Computed values

Compound; Symmetry; System; Functional; Result
orthorhombic antiperovskite OSiSr₃; -; (001) facet, 14.1-Å-thick slab; DFT (PBEsol); ionization energy 1.80 eV
GaHgITe; P3m1, No. 156; -; PET-OMat-S+D3(BJ) (machine-learned potential); frequency of the lowest Γ-point optical mode (negative values denote imaginary frequencies) 23.55 cm-1
MgZr2Rh; P4mm; -; hybrid DFT (HSE06); theoretical band-gap energy 0.00 eV
Co₂₃B₆ (cobalt boride); Fm-3m, No. 225; Mn on the Co site (Mn(Co)) (next to 12 Co), 1 out of 23; DFT (PBEsol); "average DOS within approximately ±0.4 eV of the Fermi level 1.121 states/eV per atom; near-EF spin polarization -46.48 %; total magnetic moment per cell 28.75 μ_B; maximum spin magnetic moment on a single atom 2.645 μ_B"
TiCoAgAl intermetallic; P4mm, No. 99; (110) facet, 4.0-Å-thick slab; DFT (r2SCAN); surface energy γ 1.58 J/m2
NiCu₃ intermetallic; P4/mmm, No. 123; neutral Ni vacancy (V(Ni)), supercell of 32 atoms; DFT (r2SCAN); "average nearest-neighbor outward relaxation at the defect site -0.019 Å; largest displacement of a host atom 0.038 Å"
Ni₄AgS₈ (nickel silver sulfide); F-43m, No. 216; -; PET-OMat-S (machine-learned potential); mean atomic volume 17.7 Å3/atom
SnCo3Ge2; P6/mmm; In substituting for Sn, 1 in 6; r²SCAN+SOC; average DOS within approximately ±0.4 eV of the Fermi level 0.493 states/eV per atom